Simulation summary

scandium nickel iridium silicide ScNiIrSi₃ (space group I4/mmm) / the bands' velocities (r2SCAN, with PBEsol's spin-orbit correction) / ωp (r2SCAN + SOC correction, if any) 3.54 eV
strontium palladium oxide Sr₂PdO₃ (space group Immm) / Meep, on r2SCAN with the gap of HSE06 / dense L/S contrast of the mask 100 % / mask-induced best-focus difference between two pitches 12.4 nm
magnesium manganese oxide Mg₈Mn₃O₁₁ (space group R3̄m) / r2SCAN+U / D_calc 4.14 g/cc / signed distance to the hull of all other phases (positive above) 14 meV per atom
Mg-Cd-Tl compound Mg₆Cd₃Tl (space group P2₁/m) / r2SCAN / root mean square Fermi velocity 8.44 10⁵ m/s / ωp,a 5.03 eV / intraband plasma frequency for b-axis polarisation 5.29 eV / plasma frequency ωp along c 5.26 eV
magnesium mercury selenide MgHgSe₂ (space group I4̄2d), temperature: 300 / Boltzmann equation in r2SCAN / r²SCAN-calculated mean κph at 300 K 0.747 W/(m·K) / 300 K lattice thermal conductivity (LTC) in the lowest-κ direction from r2SCAN Boltzmann transport calculations 0.71 W/(m·K) / κL,max/κL,min at 300 K (r2SCAN, BTE) 1.17 / average frequency-normalised phonon linewidth at 300 K (Boltzmann transport, r2SCAN) 5.36 % / relative coherence contribution to the lattice thermal conductivity at 300 K (BTE, r2SCAN) 14.86 %
potassium barium tantalum oxide K₂BaTa₂O₇ (space group I4/mmm), temperature: 300, mass of: K, mass: 137.3 / Boltzmann equation in PET-MAD, on a structure that the potential relaxed and DFT didn't, with K's mass set to 137.3 / average κL at 300 K (MLIP, BTE, one element's mass modified) 4.11 W/(m·K) / largest principal value of the MLIP-BTE lattice thermal conductivity tensor at 300 K after mass substitution on one element 5.59 W/(m·K) / phonon thermal conductivity κph in the lowest-κ direction at 300 K, from the Boltzmann equation with an ML potential and a modified mass for one element 1.14 W/(m·K) / κL,max/κL,min at 300 K with the mass of one element altered (MLIP, BTE) 4.88 / isotopically pure κ_lat at 300 K (orientational average, phonon BTE, machine-learned force field, mass substitution on one element) 4.12 W/(m·K) / average fractional linewidth Γ/ω at T = 300 K from the ML-potential phonon BTE with a fictitious mass for one atomic species 2.43 %
scheelite-type yttrium arsenate / r2SCAN / D_calc 5.41 g/cc / signed distance to the hull of all other phases (positive above) 7 meV per atom / cohesive energy of the solid 5.67 eV per atom; vs measured: YAsO4 (chernovite, I41/amd): density = 4.866 g/cm³ (single crystal, calculated from X-ray cell)
Ti5NbC5 (space group Cm) / r2SCAN+rVV10 / computed band-gap energy 0.00 eV
Ru7B3 (space group P63mc) / anisotropic Eliashberg theory in r2SCAN / Tc within anisotropic Migdal-Eliashberg theory at the r2SCAN level 11.9 K; vs measured: superconducting temperature = 2.6 K (D10_2, Fe3Th7 type)
Ga5As3Te3 (space group Pmm2) / r2SCAN+rVV10 / net spin moment 0.00 μ_B/atom
Cd₂SnSiP₄ (space group I4̄) / r2SCAN / bulk modulus B 74 GPa
TiIrGe (space group Pnma), element: Ir / a learned potential, harmonic, on a structure that the potential relaxed and DFT didn't / lowest zone-center optical phonon frequency (MLIP, imaginary shown as negative) 76 cm^-1 / maximum phonon frequency at Γ from a machine-learned interatomic potential (no NAC) 304 cm^-1 / lowest cell-doubling zone-boundary phonon frequency (MLIP, imaginary modes shown as negative) 54 cm^-1 / imaginary soft-mode frequency from an ML potential (most negative value, 0 if none) 0 cm^-1 / highest phonon frequency from a machine-learned interatomic potential 307 cm^-1 / ⟨ωph⟩ (ML potential) 182 cm^-1
Mn-Rh compound Mn₂Rh (space group Cmcm), (010) surface plane / r2SCAN / surface energy γ 2.00 J/m2
Ru-Rh-Ga compound RuRhGa₂ (space group Fm3̄m) / r2SCAN / D_calc 10.61 g/cc / signed distance to the hull of all other phases (positive above) -10 meV per atom / cohesive energy of the solid 4.93 eV per atom / density of states at the Fermi energy 0.25 per eV per atom
Y-Cu compound Y₃Cu₂ (space group P4/mbm), spin-orbit: if heavy / isotropic Eliashberg theory in r2SCAN / superconducting critical temperature Tc (isotropic Migdal–Eliashberg, r2SCAN, with any spin–orbit coupling correction) 1.0 K
alpha-calcium nitride, (111) surface plane / r2SCAN+rVV10 / VBM depth below vacuum 2.45 eV
antiperovskite Ni₃InN / r2SCAN+rVV10 / D_calc 9.05 g/cc / signed distance to the hull of all other phases (positive above) -46 meV per atom / cohesive energy of the solid 4.61 eV per atom / density of states at the Fermi energy 0.30 per eV per atom
h-yttrium indium oxide / r2SCAN+rVV10 with independent particles and HSE06's gap / Abbe's number 29.4 / difference in optical absorption threshold between polarizations 0.25 eV / ion-clamped dielectric constant within the independent-particle approximation (IPA) 3.79 / theoretical maximum solar cell efficiency for a film 500 nm thick 0.0 % / absorption coefficient at 589 nm 0.00 per μm
GaCrTeO₆ (space group P4₂nm) / r2SCAN+U / G 117 GPa / elastic modulus 297 GPa
potassium tantalum sulfide KTa₃S₆ (space group P6̄2m) / r2SCAN, from the Fermi surface / mean plasma energy ħω_p 2.49 eV
infinite-layer SrFeO₂ / r2SCAN / G 68 GPa / elastic modulus 172 GPa
Ca4TeSe3 (space group R3m) / r2SCAN / G 5 GPa / elastic modulus 14 GPa
Nd-Co-Al compound Nd₂Co₂Al (space group Immm) / r2SCAN / average volume per atom 20.5 Å^3/atom
Hf3Te2 (space group I4/mmm) / r2SCAN+rVV10 / computed band-gap energy 0.00 eV